Calculated properties

Ti₂CF₂, two-dimensional crystal
functional: r²SCAN
density of states within about 0.4 eV of the Fermi level: 0.327 states/eV per atom

NbNi2Al (P63/mmc)
functional: GGA-PBEsol
energy of formation: -0.5 eV/atom

In3Te2 (R-3m), (11-20) surface, 4.3 Å film
functional: GGA-PBEsol
remark: doubtful
density of states within about 0.2 eV of the Fermi level: 0.281 states/eV per atom

tetragonal NbCo₂Pt (P4/mmm, No. 123), neutral Nb-on-Pt antisite defect (NbPt), cell size N_atoms = 32
functional: BEEF-vdW
density of states within about 0.4 eV of the Fermi level: 0.750 states/eV per atom
spin polarisation near the Fermi level: -15.87 %
net spin moment of the cell: 5 μB
largest spin moment on one atom: 0.456 μB

orthorhombic Ca₂MgPAs (Cmc2₁, No. 36), (010) surface plane, 7.9 Å slab
functional: r²SCAN+rVV10
ionization energy: 3.4 eV

cubic Cs₂NaCrF₆ (Fm-3m, No. 225), neutral vacant Cs site (VCs), cell size N_atoms = 40
functional: TM
computed widest gap near the Fermi level: 2.753 eV
computed gap between filled and empty levels: 0.000 eV

orthorhombic Zr₂MoGe₆ (C222, No. 21), (001) surface plane, 13.7 Å slab
functional: GGA-PBEsol
remark: doubtful
density of states within about 0.2 eV of the Fermi level: 0.466 states/eV per atom

orthorhombic MgYRh (Pnma, No. 62)
functional: r²SCAN+SOC
volume: 21 Å³/atom